Within r²SCAN, ScMg$_{14}$Zn (P4/mmm) is found to have an imaginary dielectric function ε$_2$ (interband only) at 3 eV of 5.1 and an imaginary dielectric function ε$_2$ (interband only) at 5 eV of 0.96. Pt$_9$CuSn$_2$ (P4/mmm) was studied in r²SCAN, where its imaginary dielectric function ε$_2$ (interband only) at 0.5 eV equals 59, its imaginary dielectric function ε$_2$ (interband only) at 0.75 eV equals 38, its imaginary dielectric function ε$_2$ (interband only) at 1 eV equals 29, its imaginary dielectric function ε$_2$ (interband only) at 1.25 eV equals 30, its imaginary dielectric function ε$_2$ (interband only) at 1.5 eV equals 42 and its imaginary dielectric function ε$_2$ (interband only) at 2 eV equals 36. MgRhPt$_2$B (P4/mmm) was studied in r²SCAN, where its imaginary dielectric function ε$_2$ (interband only) at 0.5 eV equals 27, its imaginary dielectric function ε$_2$ (interband only) at 0.75 eV equals 29, its imaginary dielectric function ε$_2$ (interband only) at 1 eV equals 39, its imaginary dielectric function ε$_2$ (interband only) at 1.25 eV equals 40, its imaginary dielectric function ε$_2$ (interband only) at 1.5 eV equals 36 and its imaginary dielectric function ε$_2$ (interband only) at 2 eV equals 29. Within r²SCAN, La$_2$Ni$_3$AuSi$_4$ (P$\bar{4}$m2) is found to have an imaginary dielectric function ε$_2$ (interband only) at 3 eV of 11 and an imaginary dielectric function ε$_2$ (interband only) at 5 eV of 10. Y8CP3S4 (R-3m) was studied in r²SCAN, where its imaginary dielectric function ε$_2$ (interband only) at 0.5 eV equals 12, its imaginary dielectric function ε$_2$ (interband only) at 0.75 eV equals 3.9, its imaginary dielectric function ε$_2$ (interband only) at 1 eV equals 2.1, its imaginary dielectric function ε$_2$ (interband only) at 1.25 eV equals 1.6, its imaginary dielectric function ε$_2$ (interband only) at 1.5 eV equals 1.3 and its imaginary dielectric function ε$_2$ (interband only) at 2 eV equals 2.0. Within r²SCAN, Hf$_2$AlGe (P2$_1$/m) is found to have an imaginary dielectric function ε$_2$ (interband only) at 0.5 eV of 24, an imaginary dielectric function ε$_2$ (interband only) at 0.75 eV of 20, an imaginary dielectric function ε$_2$ (interband only) at 1 eV of 19, an imaginary dielectric function ε$_2$ (interband only) at 1.25 eV of 20, an imaginary dielectric function ε$_2$ (interband only) at 1.5 eV of 20 and an imaginary dielectric function ε$_2$ (interband only) at 2 eV of 18. Sc$_4$NiCu$_2$Ga (R$\bar{3}$m) was studied in r²SCAN, where its imaginary dielectric function ε$_2$ (interband only) at 0.5 eV equals 58, its imaginary dielectric function ε$_2$ (interband only) at 0.75 eV equals 29, its imaginary dielectric function ε$_2$ (interband only) at 1 eV equals 16, its imaginary dielectric function ε$_2$ (interband only) at 1.25 eV equals 11, its imaginary dielectric function ε$_2$ (interband only) at 1.5 eV equals 8.8 and its imaginary dielectric function ε$_2$ (interband only) at 2 eV equals 10. Within r²SCAN, CaLa$_2$Au$_2$ (P4/mbm) is found to have an imaginary dielectric function ε$_2$ (interband only) at 3 eV of 4.0 and an imaginary dielectric function ε$_2$ (interband only) at 5 eV of 6.8. Within r2SCAN+rVV10, BaLa$_3$Se$_4$ (P6$_3$/mmc) is found to have an imaginary dielectric function ε$_2$ (interband only) at 0.5 eV of 37, an imaginary dielectric function ε$_2$ (interband only) at 0.75 eV of 17, an imaginary dielectric function ε$_2$ (interband only) at 1 eV of 7.6, an imaginary dielectric function ε$_2$ (interband only) at 1.25 eV of 2.5, an imaginary dielectric function ε$_2$ (interband only) at 1.5 eV of 1.8 and an imaginary dielectric function ε$_2$ (interband only) at 2 eV of 2.1. Within r²SCAN, Fe$_3$Co$_4$Ge$_2$ (P$\bar{3}$m1) is found to have an imaginary dielectric function ε$_2$ (interband only) at 0.5 eV of 30, an imaginary dielectric function ε$_2$ (interband only) at 0.75 eV of 27, an imaginary dielectric function ε$_2$ (interband only) at 1 eV of 20, an imaginary dielectric function ε$_2$ (interband only) at 1.25 eV of 12, an imaginary dielectric function ε$_2$ (interband only) at 1.5 eV of 14 and an imaginary dielectric function ε$_2$ (interband only) at 2 eV of 23. Within r²SCAN, Y$_2$TaIr$_3$ (P6$_3$/mmc) is found to have an imaginary dielectric function ε$_2$ (interband only) at 3 eV of 18 and an imaginary dielectric function ε$_2$ (interband only) at 5 eV of 9.9. Within r²SCAN, CaNiGa$_4$ (Cmcm) is found to have an imaginary dielectric function ε$_2$ (interband only) at 0.5 eV of 84, an imaginary dielectric function ε$_2$ (interband only) at 0.75 eV of 56, an imaginary dielectric function ε$_2$ (interband only) at 1 eV of 39, an imaginary dielectric function ε$_2$ (interband only) at 1.25 eV of 36, an imaginary dielectric function ε$_2$ (interband only) at 1.5 eV of 31 and an imaginary dielectric function ε$_2$ (interband only) at 2 eV of 25. MoRu2Zn (Fm-3m) was studied in r²SCAN, where its imaginary dielectric function ε$_2$ (interband only) at 0.5 eV equals 6.1, its imaginary dielectric function ε$_2$ (interband only) at 0.75 eV equals 17, its imaginary dielectric function ε$_2$ (interband only) at 1 eV equals 29, its imaginary dielectric function ε$_2$ (interband only) at 1.25 eV equals 30, its imaginary dielectric function ε$_2$ (interband only) at 1.5 eV equals 42 and its imaginary dielectric function ε$_2$ (interband only) at 2 eV equals 51. Within r²SCAN, PdPt3Au (C2/m) is found to have an imaginary dielectric function ε$_2$ (interband only) at 0.5 eV of 223, an imaginary dielectric function ε$_2$ (interband only) at 0.75 eV of 122, an imaginary dielectric function ε$_2$ (interband only) at 1 eV of 59, an imaginary dielectric function ε$_2$ (interband only) at 1.25 eV of 37, an imaginary dielectric function ε$_2$ (interband only) at 1.5 eV of 26 and an imaginary dielectric function ε$_2$ (interband only) at 2 eV of 16. Pd$_{12}$Zn$_3$In (P4/mmm) was studied in r²SCAN, where its imaginary dielectric function ε$_2$ (interband only) at 0.5 eV equals 86, its imaginary dielectric function ε$_2$ (interband only) at 0.75 eV equals 56, its imaginary dielectric function ε$_2$ (interband only) at 1 eV equals 27, its imaginary dielectric function ε$_2$ (interband only) at 1.25 eV equals 18, its imaginary dielectric function ε$_2$ (interband only) at 1.5 eV equals 18 and its imaginary dielectric function ε$_2$ (interband only) at 2 eV equals 20. Within r2SCAN+rVV10, Th$_2$RuSe (R$\bar{3}$m) is found to have an imaginary dielectric function ε$_2$ (interband only) at 3 eV of 17 and an imaginary dielectric function ε$_2$ (interband only) at 5 eV of 15.